First-principles data

crystal  space group  system  method  ΔH<sub>f</sub> [eV atom⁻¹]  experimental value
gamma-P3N5  Imm2  -  DFT-r2SCAN  -0.18  P3N5 (phase not stated): formation enthalpy = -70.4 kcal/mol (from red P)
Pt<sub>3</sub>LuB<sub>2</sub>  P6/mmm, no. 191  -  DFT-PBE  -0.52  -
K2Te  P63/mmc  -  DFT-r2SCAN  -1.19  -
beta-lithium iron dioxide  -  -  DFT-r2SCAN  -1.89  LiFeO2 (cubic, Fm-3m): formation enthalpy = -769 kJ/mol (298 K)
Mo<sub>2</sub>Sc<sub>2</sub>LiN<sub>5</sub>  P6<sub>3</sub>/mmc, no. 194  ISPIN = 1  DFT-r2SCAN  -1.27  -
GaCsTe<sub>2</sub>  I-42d, no. 122  -  DFT-r2SCAN  -0.85  -
AuTe2Cl  Cmcm  -  r2SCAN+D4  -0.23  -
AuGdSi  P6<sub>3</sub>/mmc, no. 194  -  DFT-PBE  -0.83  -
Al<sub>2</sub>B<sub>2</sub>P<sub>2</sub>O<sub>11</sub>  Cm, no. 8  -  DFT-PBE  -2.51  -
Fe<sub>4</sub>Li<sub>5</sub>O<sub>9</sub>  C2/m, no. 12  -  r2SCAN+U  -1.84  -
Rh<sub>6</sub>BaSb<sub>4</sub>  P-6m2, no. 187  -  DFT-r2SCAN  -0.56  -
FeCsO<sub>2</sub>  Ima2, no. 46  -  r2SCAN+U+rVV10  -1.79  -